DFT results

formula, space group, case, observed, functional, remark, result
TaNbO5, P2/m, at 20 GPa, -, LDA, -, calculated minimum direct band gap 2.892 eV
GaTe (gallium telluride), -, nanosheet, -, r2SCAN+D3(BJ), -, CBM effective mass 0.27 mₑ
BaO6SrZr2, P4/mmm, "(001) biaxial strain, ε = +2%", -, PBEsol, -, mean atomic volume 14.8 Å³/atom
HfO6Sr2Ti, I4/m, "(110) biaxial strain, ε = +0.8%", -, PBEsol, -, elastic strain energy 1.764 meV per atom; average of the two in-plane principal stresses (tension taken as positive) 3.037 GPa
BC2V, R3m, -, -, MACE-MPA-0 (machine-learned potential), -, mean atomic volume 8.9 Å³/atom
SnMoS4, P-6m2, -, -, PBE+D3(BJ), -, unit cell dimension a 3.367 Å; c-axis length 11.88 Å; volumetric mass density 4.884 g/cm3; ⟨dNN⟩ 2.500 Å
CoFe4, R-3m, -, -, PBE, -, formation energy per atom -0.03 eV per atom
NaCl-type zinc telluride, -, -, ZnTe (F-43m): bulk modulus 50 GPa, MACE-MPA-0 (machine-learned potential), -, compression modulus 47 GPa
HfZr, P-6m2, -, -, LAK, -, electronic density of states near the Fermi level (within about 0.2 eV) 0.680 states/eV per atom; mean Fermi speed 4.193 10⁵ m/s
Br3Cl3Cs2Ge2, Cm, applied [001]–[010] shear of +0.75%, -, revPBE, doubtful: the gap is so narrow that the bands may be inverted, directionally averaged hole effective mass (harmonic mean) 0.028 mₑ
BGaN2, P3m1, -, -, PBE0, -, calculated minimum direct band gap 5.495 eV
AsBi4BrO4, C2/m, "(001) biaxial strain, ε = -2%", -, PBE, -, longest Bi bond length in the first coordination shell 2.413 Å; perpendicular strain ε⊥ along the (001) normal 1.373 %
NbS3TeZr, P3m1, constrained to the ZrReS3Te lattice, -, SCAN, -, electronic density of states near the Fermi level (within about 0.2 eV) 0.773 states/eV per atom
N2TiW, R-3m, at p = 6 GPa, -, PBE, -, electronic density of states near the Fermi level (within about 0.2 eV) 0.518 states/eV per atom; mean Fermi speed 6.141 10⁵ m/s
C7GeSi6, R3m, at p = 4.5 GPa, -, rev-vdW-DF2, -, electronic density of states near the Fermi level (within about 0.4 eV) 0.208 states/eV per atom
WP (tungsten phosphide), P63/mmc, at p = 10 GPa, -, WC, doubtful: it includes the strain energy of another functional's geometry, enthalpy difference with respect to the WC-type structure 65.25 meV per atom
Ag4Sc, I4/m, -, -, rSCAN, -, N(EF) 0.346 states/eV per atom
As3B3GaSb, R3m, "Cm chemical order, 50% hetero-pairs", -, PBEsol, doubtful: the gap is so narrow that the bands may be crossed or inverted, calculated bandgap energy 0.14 eV
β-silicon nitride, -, "+1.6% equibiaxial strain in (11-20), other strain components zero", "unstrained Si3N4 (γ, spinel, Fd-3m): band gap 5.05 eV (direct)", GFN1-xTB (tight binding), -, calculated minimum direct band gap 5.083 eV
L11 NiCu, R-3m, -, -, TPSS, -, calculated bandgap energy 0.00 eV
LiO4W2, Fd-3m, at p = 3 GPa, -, PBEsol, -, unit cell dimension a 8.259 Å; volumetric mass density 10.35 g/cm3; ⟨dNN⟩ 1.855 Å; shortest O nearest-neighbour distance 1.767 Å; longest O bond length in the first coordination shell 1.767 Å; relative volume variation -1.492 %
HfNbO4, P-4m2, -, -, revTPSS, -, electronic density of states near the Fermi level (within about 0.2 eV) 0.659 states/eV per atom
AlBNP, P-6m2, "(0001) biaxial strain, ε = +0.75%", -, PBE+D3(BJ), -, mean atomic volume 14.2 Å³/atom
MgO6Zn5, P3m1, "(10-10) biaxial strain, ε = -1.5%", -, PBEsol, -, calculated bandgap energy 0.93 eV